First-principles data

With MACE-MPA-0 (machine-learned potential), we obtain for neutral antisite W on the Mo sublattice (next to 4 Nb and 4 W) in Nb2W3Mo2 in R3m, No. 160 (28-atom host supercell, chemical potentials taken from the elemental phases) a defect formation energy of 0.08 eV. Calculations on a sheet of MoSeTe in P63mc (5 layers) with PBE+D3(BJ) yield a mean nearest-neighbour distance of 2.597 Å, a distance between the outermost atomic planes of 29.85 Å and an average interlayer spacing of 6.588 Å. Calculations on a neutral Co vacancy in MnCoNi6 in P4/mmm, No. 123 (supercell of 32 atoms) with DFT-PBEsol yield a DOS within ~0.4 eV of E_F of 1.169 states/eV per atom, a spin polarization P close to the Fermi level of -40.59 %, a net spin magnetic moment per cell of 33.67 μB and a maximum site-projected spin moment of 3.116 μB. Calculations on AgCuO in Cmme with PBEsol+D3 yield a calculated E_gap (HOMO-LUMO) of 0.163 eV. With PBE0@PBE, we obtain for a (110) slab of Na3Cl2Br in I4/mmm, No. 139 (slab thickness = 8.6 Å) a calculated electronic band gap of 6.66 eV. Calculations on Bi substituting for Ti in layered LiTiO2 in R-3m (25% Bi) with r²SCAN+rVV10 yield a DOS within ~0.4 eV of E_F of 0.453 states/eV per atom. With DFT-r2SCAN, we obtain for C15 TaV2 a lattice constant a of 7.108 Å. Experimentally, TaV2 (Fd-3m) has a = 7.16 Å (MgCu2 type, neutron diffraction). Calculations on V6SiAs in Pm-3, No. 200 with DFT-r2SCAN (remark: doubtful) yield a DOS within ~0.4 eV of E_F of 0.840 states/eV per atom.